Calculated properties

At the DFT (r2SCAN) level, the (100) surface of orthorhombic InGa3N4 (space group Pmn2_1, No. 31) shows a surface energy of 1.78 J/m².
According to DFT (r2SCAN), the (100) surface of monoclinic Li2ScZr4Se8 (space group C2/m, No. 12) has a surface energy of 0.47 J/m².
According to r²SCAN+rVV10, the (221) surface of Cs2Te2S (space group Pnma) (remark: perhaps lowered by a distortion) has a surface energy of 0.31 J/m².
At the DFT (r2SCAN) level, the (130) surface of orthorhombic Co3P (space group Cmcm, No. 63) shows a surface energy of 1.83 J/m².